Simulation summary

rSCAN predicts that trigonal Ta3Nb3C2N4 (space group P-3m1, No. 164) has an electronic DOS in a window of about ±0.4 eV centered on the Fermi energy of 0.406 states/eV per atom.

PET-OMAD-S+D3(BJ) (machine-learned potential) predicts that Ba4ZrTiSn2O12 (space group I4/mmm) has an average volume per atom of 13.5 Å³ per atom.

PET-OMat-S (machine-learned potential) gives rhombohedral K5Cl4I (space group R-3m, No. 166) an average volume per atom of 35.0 Å³ per atom.

DFT (LDA) predicts that tetragonal PtCu (space group P4mm, No. 99) (-1.5% uniaxial strain along [100]) has a calculated Eg of 0.00 eV.